Calculated properties

c-elemental silicon, substitutional W atom, charge -1, spin 1/2, about D2d symmetry, nucleus: Si with 4 Si at 2.35 to 2.36 Å, 4.52 Å from the atom with the most spin, mean of 8 alike / r2SCAN on HSE06 geometries (remark: the isotropic part lacks core polarization) / Si-29 contact hyperfine constant: 2.44 MHz / ²⁹Si dipolar hyperfine coupling T (A∥ = a<sub>iso</sub> + 2T): -0.24 MHz
monoclinic zirconium oxide (P2<sub>1</sub>/c), Y–Si complex (Y<sub>Zr</sub>–Si<sub>Zr</sub>), charge 0, spin 1/2, about C1 symmetry, nucleus: Si with 4 O at 1.63 to 1.69 Å, part of the defect, 3.23 Å from the atom with the most spin / DD-PBE0 on HSE06 geometries (remark: a lower, rearranged state exists; the isotropic part lacks core polarization) / Si-29 contact hyperfine constant: 0.75 MHz / ²⁹Si dipolar hyperfine coupling T (A∥ = a<sub>iso</sub> + 2T): -0.28 MHz
4H-carborundum, Re replacing Si, 4H polytype, charge 0, spin 1/2, on the hexagonal site of Si, about Cs symmetry, nucleus: Si with 4 C at 1.88 to 1.89 Å, 3.14 Å from the atom with the most spin, mean of 2 alike / r2SCAN on HSE06 geometries (remark: a mean over unlike nuclei or directions; the isotropic part lacks core polarization) / Si-29 contact hyperfine constant: -12.5 MHz / ²⁹Si dipolar hyperfine coupling T (A∥ = a<sub>iso</sub> + 2T): -1.41 MHz
zinc-blende Si<sub>0.5</sub>Ge<sub>0.5</sub> (F-43m), Ni replacing Si, an ordered alloy, charge -2, spin 1, about C3v symmetry, nucleus: Si with 4 Ge at 2.38 to 2.41 Å, 4.02 Å from the atom with the most spin, mean of 3 alike / DD-PBE0 on HSE06 geometries (remark: rough, as it's sensitive to the k-mesh; the isotropic part lacks core polarization) / Si-29 contact hyperfine constant: 4.04 MHz / ²⁹Si dipolar hyperfine coupling T (A∥ = a<sub>iso</sub> + 2T): 0.15 MHz
HfZrO4 (Pc), La on Hf's site next to Si on Hf's site, polar orthorhombic phase, Hf and Zr in alternate (001) planes, charge 0, spin 1/2, about C1 symmetry, nucleus: Si with 4 O at 1.66 to 1.69 Å, part of the defect, 3.0 Å from the atom with the most spin / r2SCAN on HSE06 geometries (remark: a lower, rearranged state exists; the isotropic part lacks core polarization) / Si-29 contact hyperfine constant: 13.5 MHz / ²⁹Si dipolar hyperfine coupling T (A∥ = a<sub>iso</sub> + 2T): -0.38 MHz
beta-trisilicon tetranitride (P6<sub>3</sub>/m), Re replacing Si, charge +2, spin 1/2, about Cs symmetry, nucleus: Si with 4 N at 1.71 to 1.77 Å, 3.05 Å from the atom with the most spin / PBEsol on HSE06 geometries (remark: the isotropic part lacks core polarization) / Si-29 contact hyperfine constant: -39.7 MHz / ²⁹Si dipolar hyperfine coupling T (A∥ = a<sub>iso</sub> + 2T): -2.82 MHz
bixbyite indium sesquioxide (Ia-3), Zn–Si complex (Zn<sub>In</sub>–Si<sub>In</sub>), charge +1, spin 1/2, on the In site with 6 O at a mean 2.19 Å and the In site with 6 O at a mean 2.19 Å, about C1 symmetry, nucleus: Si with 4 O at 1.65 to 1.68 Å, part of the defect, 2.63 Å from the atom with the most spin / DFT-HSE06 (remark: a lower, rearranged state exists; the isotropic part lacks core polarization) / Si-29 contact hyperfine constant: 16.6 MHz / ²⁹Si dipolar hyperfine coupling T (A∥ = a<sub>iso</sub> + 2T): -0.53 MHz
zinc-blende InP (F-43m), O on P's site next to Si on In's site, charge +1, spin 1/2, about Cs symmetry, nucleus: Si with 1 O at 1.62 Å and 3 P at 2.30 to 2.37 Å, part of the defect, 4.22 Å from the atom with the most spin / PBEsol on HSE06 geometries (remark: this charge is never the stable one; the isotropic part lacks core polarization) / Si-29 contact hyperfine constant: -18.0 MHz / ²⁹Si dipolar hyperfine coupling T (A∥ = a<sub>iso</sub> + 2T): -2.19 MHz